Q: What does ωB97X-D3(BJ) give for gaseous Sc(NMe2)3⁻ (doublet, anion of: tris(dimethylamido)scandium)?
A: The Hirshfeld charge q(Sc) is 0.15 e, the q_Hirshfeld per NMe2 ligand is -0.38 e, the Hirshfeld Nα − Nβ for the Sc atom is 0.84 and the Hirshfeld spin population per dimethylamido ligand is 0.05.